Task: estimate the r2SCAN meta-GGA result for tetragonal Th$_2$BeC$_2$ [#139].
Answer: Be quadrupolar coupling magnitude 1.37 MHz, highest nuclear quadrupole resonance frequency of beryllium 0.684 MHz, zz component of the C electric-field-gradient tensor in its principal axis system 0.09 ×10²¹ V/m² and EFG asymmetry parameter η at the C site 0.00

Q: What does r2SCAN meta-GGA give for monoclinic HfZn$_2$Ga$_5$ [#12]?
A: The Zn quadrupolar coupling magnitude is 17.9 MHz and the highest nuclear quadrupole resonance frequency of zinc is 5.18 MHz.

Q: What does r2SCAN meta-GGA give for tetragonal VCrRh$_6$ [#123]?
A: The Cr quadrupolar coupling magnitude is 2.36 MHz and the highest nuclear quadrupole resonance frequency of chromium is 1.18 MHz.

Q: What does r2SCAN meta-GGA give for orthorhombic Sc$_2$Ga$_2$Al [#43]?
A: The Ga quadrupolar coupling magnitude is 23.5 MHz, the highest nuclear quadrupole resonance frequency of gallium is 13.2 MHz, the zz component of the Al electric-field-gradient tensor in its principal axis system is 0.57 ×10²¹ V/m², the EFG asymmetry parameter η at the Al site is 0.86, the Al quadrupolar coupling magnitude is 2.02 MHz and the highest nuclear quadrupole resonance frequency of aluminum is 0.545 MHz.

Task: estimate the r²SCAN+rVV10 result for orthorhombic RbKPb$_2$Bi$_2$ [#44].
Answer: K quadrupolar coupling magnitude 0.609 MHz, highest nuclear quadrupole resonance frequency of potassium 0.318 MHz, zz component of the Pb electric-field-gradient tensor in its principal axis system -31.3 ×10²¹ V/m², EFG asymmetry parameter η at the Pb site 0.55, zz component of the Bi electric-field-gradient tensor in its principal axis system 55.4 ×10²¹ V/m² and EFG asymmetry parameter η at the Bi site 0.47

Q: What does r²SCAN+rVV10 give for orthorhombic LaBiSb [#64]?
A: The Bi quadrupolar coupling magnitude is 932 MHz, the highest nuclear quadrupole resonance frequency of bismuth is 155 MHz, the zz component of the Sb electric-field-gradient tensor in its principal axis system is 40.5 ×10²¹ V/m², the EFG asymmetry parameter η at the Sb site is 0.01, the Sb quadrupolar coupling magnitude is 532 MHz and the highest nuclear quadrupole resonance frequency of antimony is 160 MHz.

Q: What does r2SCAN meta-GGA give for tetragonal Ti$_3$CoZn$_2$ [#123]?
A: The Zn quadrupolar coupling magnitude is 3.43 MHz and the highest nuclear quadrupole resonance frequency of zinc is 1.03 MHz.

Q: What does r2SCAN meta-GGA give for monoclinic MgAu$_7$Ga$_2$Bi$_2$ [#12]?
A: The Ga quadrupolar coupling magnitude is 28.2 MHz, the highest nuclear quadrupole resonance frequency of gallium is 14.2 MHz, the zz component of the Bi electric-field-gradient tensor in its principal axis system is -15.7 ×10²¹ V/m², the EFG asymmetry parameter η at the Bi site is 0.96, the Bi quadrupolar coupling magnitude is 161 MHz and the highest nuclear quadrupole resonance frequency of bismuth is 24.6 MHz.

Task: estimate the r2SCAN meta-GGA result for CaGe(SO4)3 [R3c].
Answer: Ge quadrupolar coupling magnitude 4.09 MHz, highest nuclear quadrupole resonance frequency of germanium 0.682 MHz, zz component of the S electric-field-gradient tensor in its principal axis system -4.69 ×10²¹ V/m², EFG asymmetry parameter η at the S site 0.28, S quadrupolar coupling magnitude 7.87 MHz and highest nuclear quadrupole resonance frequency of sulfur 3.98 MHz

Task: estimate the r²SCAN+U result for orthorhombic Cu$_2$InF$_6$ [#58].
Answer: In quadrupolar coupling magnitude 122 MHz and highest nuclear quadrupole resonance frequency of indium 20.1 MHz

Task: estimate the r2SCAN meta-GGA result for tetragonal Sr$_2$LaPd$_4$Sn$_3$ [#115].
Answer: La quadrupolar coupling magnitude 111 MHz and highest nuclear quadrupole resonance frequency of lanthanum 23.8 MHz

Task: estimate the r2SCAN meta-GGA result for tetragonal CaScSe$_2$ [#129].
Answer: Sc quadrupolar coupling magnitude 9.68 MHz and highest nuclear quadrupole resonance frequency of scandium 2.08 MHz